| formula | space group | case | theory | remark | result |
|---|---|---|---|---|---|
| CaF2 | Fm-3m | vacancy of Ca next to interstitial F | r2SCAN meta-GGA | the host may rearrange around v_Ca–F_i(+1) | E(1+/0) - E<sub>VBM</sub> 0.13 eV |
| alpha-aluminium oxide | - | La<sub>Al</sub>-H<sub>i</sub> | PBE0 | - | E(2+/1+) - E<sub>VBM</sub> 0.81 eV; E(1+/1-) - E<sub>VBM</sub> 6.03 eV |
| Ca<sub>3</sub>Mo<sub>2</sub>O<sub>7</sub> | Cc, #9 | - | r2SCAN+U | - | magnetization M 0.00 μ_B/atom |
| La<sub>3</sub>NiIr<sub>2</sub>Zn<sub>3</sub> | P-62m, #189 | (10-10) surface plane, outermost layer half a layer of Zn, subsurface LaNiZn | r2SCAN meta-GGA | - | work function Φ 3.15 eV |
| zinc-blende Si<sub>0.5</sub>Ge<sub>0.5</sub> | - | B<sub>Ge</sub>-B<sub>Ge</sub>, chemically ordered alloy | HSE06 hybrid DFT | - | association energy for Fermi energy at the valence band edge (positive if bound) -0.45 eV; association energy for Fermi energy at mid-gap (positive if bound) -0.45 eV; association energy for Fermi energy at the conduction band edge (positive if bound) -0.45 eV; association energy for neutral pair from neutral constituents (positive if bound) -0.45 eV |
| BeCdSi2P4 | I-4 | Cd vacancy, in the growth that favours it most | r2SCAN with HSE06 band edges | - | formation energy ΔE<sub>f</sub> with the Fermi level at the center of the bandgap 1.92 eV |
| SrMnRuAs2 | I-4m2 | (001) surface, ending in half a plane of Sr over As | r2SCAN meta-GGA | - | displacement of surface strontium atoms away from the middle of the slab -0.42 Å |
| TiTa<sub>3</sub>B<sub>4</sub> | Pmm2, #25 | (100) surface plane, outermost layer Ta<sub>2</sub>B<sub>2</sub>, subsurface TiTaB<sub>2</sub> | r2SCAN meta-GGA | - | work function Φ 3.66 eV |